r2SCAN run on N6NbTi2Zr3 (P-3m1, trigonal) finished: volume = 11.0 Å³ per atom
PBEsol run on Ag2InGaSe2Te2 (C2) finished: volume = 28.5 Å³ per atom